Simulation summary

We ran optB88-vdW//rev-vdW-DF2 on NH3(a) → NH2(a) + H(a) on the (110) face of CsCl-prototype RuSi terminated by both Ru and Si (remark: the same calculation in rev-vdW-DF2 missed its lab check) and found that its barrier height from the adsorbed reactant to the transition state is 1.37 eV and its energy of the activated complex relative to the reactant in the gas phase is 0.41 eV.

We ran ωB97X-D3(BJ) on gaseous AsH2(SMe) (name: (methanethiolato)arsine) and found that its zero-point energy is 1.516 eV, its ω_min (harmonic) is 180 1/cm and its highest ν_harm is 3163 1/cm.

When a parallel bilayer of SnSe2 on GaSe in AbbA CaB stacking (sites lettered from the bottom, anions in capitals, strained to a common lattice) is calculated with rev-vdW-DF2 (remark: not checked against measurements; sensitive to the choice of valence shells), the E − E(AbbA BcA) is 5.21 meV per unit cell and the vertical distance between the nearest atomic planes of adjacent layers is 3.133 Å.

We ran r2SCAN+rVV10 on a substrate-free TiO2 film (tetragonal rutile, P42/mnm) with (001) orientation and 10 layers of cations (bare slab subjected to a biaxial strain of +2%) (remark: this method missed its lab check) and found that its interlayer relaxation between cation layers 1 and 2 relative to the bulk (numbered from the surface with the higher vacuum level) is -44.8 %, its interlayer relaxation between cation layers 2 and 3 relative to the bulk (numbered from the surface with the higher vacuum level) is 39.8 %, its interlayer relaxation between cation layers 3 and 4 relative to the bulk (numbered from the surface with the higher vacuum level) is -29.2 %, its interlayer relaxation between cation layers 4 and 5 relative to the bulk (numbered from the surface with the higher vacuum level) is 28.5 %, its interlayer relaxation between cation layers 5 and 6 relative to the bulk (numbered from the surface with the higher vacuum level) is -25.3 % and its interlayer relaxation between cation layers 6 and 7 relative to the bulk (numbered from the surface with the higher vacuum level) is 28.5 %.

We ran scalar-relativistic ωB97M-V on an isolated neutral Mn–Sr atom pair (lowest electronic state found, relative to the separated-atom limit) (remark: not checked against measurements) and found that its two-body interaction energy at 1.2 Å separation is 46.27 eV, its two-body interaction energy at 1.3 Å separation is 30.21 eV, its two-body interaction energy at 1.4 Å separation is 20.08 eV, its two-body interaction energy at 1.5 Å separation is 13.74 eV, its two-body interaction energy at 1.6 Å separation is 9.416 eV and its two-body interaction energy at 1.8 Å separation is 5.073 eV.

We ran RPBE//rev-vdW-DF2 on C2H5 adsorbed on the Al/Sc-terminated Al3Sc(111) surface (remark: the same calculation in rev-vdW-DF2 missed its lab check) and found that its formation energy relative to CH4(g) and H2(g) is 1.70 eV.

We ran harmonic transition-state theory on RPBE//rev-vdW-DF2 on the transformation of the adsorbed CCCHCHCH ring into CHCHCHCC* at the Si-terminated PtSi(011) surface (axes chosen so that b < a < c) (remark: the surface itself rearranges) and found that its common logarithm of the rate constant of the back reaction in s⁻¹ at 300 °C is -0.6.

We ran B2GP-PLYP-D3(BJ)//ωB97X-D3(BJ) on the CBr⁺ + Cl + 2e⁻ channel in electron ionization of gaseous CClBr (remark: this method's mean absolute error is over its lab check's limit) and found that its thermodynamic energy threshold E_thr at 0 K is 12.01 eV.

We ran CCSD(T)//ωB97X-D3(BJ) on the gas-phase dissociative ionization e⁻ + PH2(NMe2) → PH2⁺ + NMe2 + 2 e⁻ (remark: not checked against measurements) and found that its thermodynamic energy threshold E_thr at 0 K is 12.59 eV.

When a complex of the O interstitial and substitutional N in diamond cubic Si (charge 0, spin 1/2, about C1 symmetry, nucleus: Si with 4 Si at 2.35 to 2.36 Å, 3.74 Å from the atom with the most spin) is calculated with PBEsol on HSE06 geometries (remark: the isotropic part lacks core polarization), the isotropic HFCC of ²⁹Si is -28.2 MHz and the anisotropic ²⁹Si hyperfine constant b (A∥ = a + 2b) is -3.87 MHz.

When the Cl-for-O substitution in amorphous Ga-Zn oxide with 1 Ga to every 2 Zn (at an O position whose bonds to Zn were 1.90, 1.92, 1.95 and 2.04 Å long before the defect was created) is calculated with HSE06 (relaxed in HSE06) (remark: a learned potential made the glass; not checked against measurements; one site in one model; includes a lasting rearrangement of the glass), the (-1/+1) defect level below the bottom of the conduction band is -0.41 eV.

When gaseous SiMeI (name: iodo(methyl)silicon) is calculated with binary-encounter-Bethe (BEB) theory on Hartree-Fock orbitals with an ωB97M-V threshold (remark: not checked against measurements), the electron-impact ionization rate constant (Maxwellian EEDF, Te = 2 eV) is 7.4e-16 m³/s, the electron-impact ionization rate constant (Maxwellian EEDF, Te = 3 eV) is 4.8e-15 m³/s, the electron-impact ionization rate constant (Maxwellian EEDF, Te = 5 eV) is 2.5e-14 m³/s and the electron-impact ionization rate constant (Maxwellian EEDF, Te = 10 eV) is 1.1e-13 m³/s.